First-principles data

Crystal & System & Functional & Result \\
\hline
fourth first-order saddle point for rupture of the Si-Ge bond of the SiH$_{2}$(GeH$_{3}$)-GeH$_{3}$ cluster (a model of SiGe) by F⁻ in aqueous solution & 6 further explicit waters, etchant at 1 mol/L, associative path; at this point: H transfer & B3LYP-D4/C-PCM & Si(central)–Ge(leaving) bond length 4.295 Å; imaginary frequency (absolute value) 1283 1/cm \\
earliest intermediate in the water-mediated cleavage of the Si-Ge bond joining Si(OH)F$_{2}$ to GeH$_{3}$ (a SiGe cluster model) in water & 3 further explicit waters, in pure water, associative path; at this point: adduct & B3LYP-D4/C-PCM & Si(central)–Ge(leaving) bond length 2.394 Å \\
INT3, cleavage of Si-Ge by the F⁻ ion in water, cluster SiH$_{2}$(GeH$_{3}$)-GeH$_{3}$ (model of SiGe) & 1 further explicit water, etchant at 1 mol/L, associative path; at this point: with the bond broken and a new group on the center & B3LYP-D4/C-PCM & Si(central)–Ge(leaving) bond length 4.662 Å \\
Si(GeH$_{3}$)(SiH$_{3}$)(OH)–GeH$_{3}$ in aqueous solution & starting structure, before any attack on the bond at the dash & B3LYP-D4/C-PCM & Si(central)–Ge(leaving) bond length 2.400 Å \\
Int-2 in the acidic hydrolytic breaking of the silicon–germanium bond of Si(OH)$_{3}$–GeH$_{3}$ (cluster model for SiGe) with aqueous H$_{3}$O⁺ & 3 further explicit waters, etchant at 1 mol/L, associative path; at this point: with the bond broken and a new group on the center & B3LYP-D4/C-PCM & Si(central)–Ge(leaving) bond length 4.480 Å \\
second transition state in the aqueous oxidation of the Si-Ge bond of SiH(GeH3)2-GeH3 (a cluster model of SiGe) by H2O2 with HF & 3 further explicit waters, etchant at 1 mol/L, its parts already together, multistep oxidation; at this point: Ge-O forms, Si-Ge breaks, O-O breaks and 2 H transfers & B3LYP-D4/C-PCM & Si(central)–Ge(leaving) bond length 2.526 Å; imaginary frequency (absolute value) 501 1/cm \\
second intermediate in the aqueous cleavage of the Si-Ge bond of SiH-Ge at a corner of a ten-atom cage cut from silicon and capped with H, as on a (111) face, with Si elsewhere (a cluster model of SiGe) by water & 3 further explicit waters, in pure water, associative path; at this point: with the bond broken and a new group on the center & B3LYP-D4/C-PCM & Si(central)–Ge(leaving) bond length 4.135 Å; interatomic distance between Si and O in the new bond 1.685 Å; ∠(new ligand–central atom–leaving group) 47 degrees \\
second transition structure for HO$_{2}$⁻ oxidation of the Si-Ge bond in water, Si(OH)$_{2}$F-GeH$_{3}$ cluster representing SiGe & 3 further explicit waters, etchant at 1 mol/L, multistep oxidation; at this point: Ge-O forms, Si-Ge breaks and O-O breaks & B3LYP-D4/C-PCM & Si(central)–Ge(leaving) bond length 2.537 Å; imaginary frequency (absolute value) 437 1/cm \\
second transition state in the aqueous oxidation of the Si-Ge bond of Si(OH)3-GeH3 (a cluster model of SiGe) by H2O2 with HF & 3 further explicit waters, etchant at 1 mol/L, its parts already together, multistep oxidation; at this point: Ge-O forms, Si-Ge breaks, O-O breaks and 3 H transfers & B3LYP-D4/C-PCM & Si(central)–Ge(leaving) bond length 2.548 Å; imaginary frequency (absolute value) 405 1/cm \\